Comparing methods with experiment: density

CoNb2O6 (Pbcn): measured: 5.56 g/cm³ | calculated: r2SCAN+U 5.52 g/cm³
LiEu4B3N6 (Im-3m): measured: 5.93 g/cm³ (cubic, X-ray density) | calculated: DFT (PBE) 6.16 g/cm³; r2SCAN meta-GGA 6.18 g/cm³
CrSiTe3 (R-3): measured: 5.621 g/cm³ (hexagonal, calculated from X-ray cell) | calculated: rVV10 5.407 g/cm³; PBE+D3(BJ) 5.875 g/cm³; r2SCAN meta-GGA 5.22 g/cm³
alpha-K2Hg3Ge2S8: measured: 4.674 g/cm³ (orthorhombic, calculated from X-ray cell) | calculated: r2SCAN meta-GGA 4.52 g/cm³; r2SCAN+rVV10 4.7 g/cm³
TaBe12 (I4/mmm): measured: 4.182 g/cm³ (X-ray density); 4.18 g/cm³ (X-ray density); 4.2 g/cm³ (ceramic, 298 K) | calculated: DFT (PBEsol) 4.281 g/cm³; r2SCAN meta-GGA 4.29 g/cm³; DFT (PBE) 4.238 g/cm³
LiAlP4O12 (Pbcn): measured: 2.541 g/cm³ (orthorhombic, single crystal, calculated from X-ray cell) | calculated: r2SCAN meta-GGA 2.53 g/cm³
TlH2PO4 (P21/c): measured: 4.726 g/cm³ (monoclinic); 4.73 g/cm³ | calculated: r2SCAN meta-GGA 4.87 g/cm³
KPb2Br5 (P21/c): measured: 5.619 g/cm³ (monoclinic) | calculated: r2SCAN+rVV10 5.68 g/cm³
pseudo-scheelite CsReO4: measured: 4.99 g/cm³ (orthorhombic H0_4) | calculated: r2SCAN+rVV10 5.46 g/cm³; PBE0 4.62 g/cm³; r2SCAN meta-GGA 5.15 g/cm³
Ho2S3 (P21/m): measured: 5.92 g/cm³ (monoclinic); 6.07 g/cm³ (monoclinic) | calculated: r2SCAN meta-GGA 6.05 g/cm³
Mg(ClO4)2·6H2O (Pmn21): measured: 1.98 g/cm³; 1.97 g/cm³ | calculated: r2SCAN+D3 2.06 g/cm³
SnSe (Pnma): measured: 6.18 g/cm³ (theoretical (fully dense) density); 6.13 g/cm³; 6.179 g/cm³ | calculated: vdW-DF-cx 6.31 g/cm³; DFT (PBEsol) 6.389 g/cm³; HSE06+D3 6.51 g/cm³